First-principles data

sublimation 1/2 Zn2(C8H18NO)2(Et)2(s) → ZnC10H23NO(g) (C8H18NO has SMILES CC(CN(C)C)C(C)(C)[O-]), molecular crystal, space group P21/c, Z = 2 in the primitive cell by rev-vdW-DF2 (remark: this method missed its lab check on differences between like compounds) -> ΔZPE of sublimation -3.3 kJ/mol
intermediate in the aqueous oxidation of the Si-Si bond of Si(OH)3-SiH2BH3⁻ (a cluster model of boron-doped silicon) by H2O2, 3 further explicit waters, etchant at 1 mol/L, multistep oxidation; at this point: adduct by ωB97M-V/SMD//B3LYP-D4 -> Wiberg bond order (WBO) of the silicon–silicon bond to the leaving group 0.86, intrinsic atomic orbital partial charge on the central silicon atom 1.47 e, intrinsic atomic orbital (IAO) charge of the departing silicon 0.22 e
Pca2₁ Hf₀.₅Zr₀.₅O₂ with 6.25% Ge on the cation sites, -2% biaxial strain relative to the polar phase's (111) plane, lowest-energy orientation for this phase, one Hf₁₅Zr₁₅Ge₂O₆₄ SQS cell by r2SCAN+rVV10 -> effective coordination number (ECN) of O 3.2, mean bond length around O 2.097 Å
ZB InP, Te_P, q = +1, defect density 1×10²⁰ cm⁻³, without phonon-carrier scattering by r2SCAN + T-matrix and Boltzmann transport (remark: this method missed its lab check on dopants that give free carriers; the defect's scattering is probably a little low) -> mean phonon scattering rate at 0.5 THz due solely to defect-induced IFC changes 0.010 ns⁻¹, mean phonon scattering rate at 1 THz due solely to defect-induced IFC changes 0.39 ns⁻¹, mean phonon scattering rate at 1.5 THz due solely to defect-induced IFC changes 12 ns⁻¹, mean phonon scattering rate at 2 THz due solely to defect-induced IFC changes 32 ns⁻¹, mean phonon scattering rate at 3 THz due solely to defect-induced IFC changes 11 ns⁻¹
reactant complex of the gas-phase oxidative addition Rh(acac) + HI → RhH(acac)I, triplet; acac: acetylacetonate by ωB97X-D3(BJ) -> iodine–hydrogen distance for the bond that the reaction cleaves 1.62 Å, Mayer bond order (MBO) of the I–H bond cleaved during the reaction 0.94, Rh–I separation for the bond created by the reaction 2.62 Å, Mayer bond index of the Rh-I bond that the reaction creates 0.59, Rh–H separation for the bond created by the reaction 3.13 Å, Mayer bond index of the Rh-H bond that the reaction creates 0.00
amorphous InGaZnO_x (In/Ga/Zn molar ratio 4/2/3), O atom (bonded to 3 In and 1 Ga; 3.70 Å from the defect) at an O vacancy (charge 0; the missing O was bonded to 2 In and 2 Zn; nearest metals In at 2.1 Å, Zn at 2.1 Å, Zn at 2.6 Å, In at 3.2 Å and In at 3.5 Å) by r²SCAN (remark: such values missed their lab check; a learned potential made the glass; it may ionize in a larger cell; includes a lasting rearrangement of the glass; the sign means little, as η is near 1) -> ¹⁷O QCC (C_Q) -2.19 MHz, electric-field-gradient (EFG) asymmetry η 0.97
(2×1) Si(100) with H on every dimer atom, one each, etch step (*Si)2(*SiH)SiH + Cl2(g) → (*Si)(*SiH)SiHCl + *SiCl (Cl2 breaking the Si-Si back bond), 1.18 nm² slab cell by rev-vdW-DF2//r2SCAN+rVV10 (remark: r2SCAN+rVV10 missed its lab check on barriers; a lower path may exist; other bonds change too; the saddle covers only part of the step) -> activation energy E_a, referenced to the adsorbed state 0.38 eV, E_TS relative to the separated reactants 0.09 eV, activation energy of the reverse reaction 2.11 eV, largest cumulative energy rise between any state and a later one on the reaction pathway 0.38 eV
one N atom replacing one O atom in amorphous In-Zn oxide (In:Zn atomic ratio 1:2), at an O position whose bonds to Zn were 1.88, 1.92, 1.94 and 2.12 Å long before the defect was created by DD-PBE0 (remark: a learned potential made the glass; not checked against measurements, and a related check on crystals missed; a single hole may be bound too weakly; one site in one model) -> effective correlation energy U_eff 0.31 eV
a-Si₃N₄ with 4.3 NH₂/nm² and 4.3 NH/nm², reaction N-H* + SiMe3(NHSiMe3) → N-SiMe3* + SiMe3(NH2) (SiMe3(NHSiMe3) = hexamethyldisilazane), in-plane cell area 1.16 nm² by ωB97M-V//r2SCAN+rVV10 (remark: r2SCAN+rVV10 missed its lab check on barriers; its edge-sharing tetrahedra may be unusually reactive; one patch of a glass that a learned potential made; the slab has a lower form) -> activation energy E_a referenced to the adsorbed state 1.87 eV, apparent activation energy relative to the separated reactants 0.98 eV
gas-phase reaction HfF(OMe)3 → HfF(OMe)2 + OMe by a collision-limit estimate on ωB97M(2)//PBE0-D3(BJ) (remark: not checked against measurements) -> log10 of an upper bound on the high-pressure rate constant in s⁻¹ at 200 °C -34.2, log10 of an upper bound on the high-pressure rate constant in s⁻¹ at 300 °C -24.6, log10 of an upper bound on the high-pressure rate constant in s⁻¹ at 400 °C -17.9
the (213) twin boundary in C11b WSi2 by r²SCAN -> closest Si-Si approach 2.54 Å, min. Si-W interatomic distance, d_min 2.53 Å, closest W-W approach 2.81 Å
adsorbed HCl on the clean p(2×2)-reconstructed Si₀.₅Ge₀.₅(100) surface with buckled dimers, coverage 0.82 × 10¹⁴ cm⁻², molecular state by r2SCAN+rVV10 (remark: one random arrangement of the alloy; at best metastable, as a reacted form is lower in r2SCAN+rVV10) -> deformation energy of the surface 0.08 eV, adsorbate deformation energy 0.02 eV, adsorbate-slab interaction energy, excluding deformation energies -0.49 eV, E_c^nl contribution to E_ads -0.13 eV, ΔZPE of adsorption 0.03 eV, highest harmonic wavenumber of the adsorbate 2424 cm^-1
planar layered-hexagonal GaN, constrained flat, ε_xx = ε_yy = -2% referred to the wurtzite phase's (0001) plane by LDA (remark: the same calculation in HSE06 missed its lab check) -> calculated energy gap 2.66 eV
low-cristobalite SiO₂ (101) facet carrying trimethylsilyloxy groups at 2.4/nm² and OH at 2.4/nm², surface O atom (bonded to H and Si, and to Al of the adsorbate; 3.4 Å below the adsorbate-free surface's top heavy atom) beside intact adsorbed AlMe3, at a coverage of 0.61/nm² by PBEsol ΔSCF on r2SCAN+rVV10 geometries (remark: its lab check passed, but had no case like this; one of several forms of this termination) -> O 1s core-electron binding energy (CEBE) from the adsorbate-free substrate's vacuum level on a scale anchored to one measured line 538.74 eV, O 1s binding energy shift relative to the substrate peak 1.51 eV
ZnGaInO₄ (P2/m), F_O-N_O complex, ordered cation arrangement, most stable geometry at each charge q by HSE06 (remark: not checked against measurements) -> hydrostatic strain-induced shift in formation energy for charge state q = 0 at ΔV/V = -1.5% 47 meV, hydrostatic strain-induced shift in formation energy for charge state q = 0 at ΔV/V = +1.5% -47 meV, formation enthalpy change of the defect in charge state 0 with -2% equibiaxial strain in the (001) plane 128 meV, formation enthalpy change of the defect in charge state 0 with +2% equibiaxial strain in the (001) plane -97 meV, strain-induced shift in formation energy for charge state q = 0, uniaxial stress along [100], ε = -1% 31 meV, strain-induced shift in formation energy for charge state q = 0, uniaxial stress along [100], ε = +1% -30 meV
SiHCl₃ + SiH₂I₂ → SiHCl₂I + SiH₂ClI (gas-phase ligand exchange) by CCSD(T)//ωB97X-D3(BJ) (remark: not checked against measurements) -> ΔH of reaction at 298 K 6.7 kJ/mol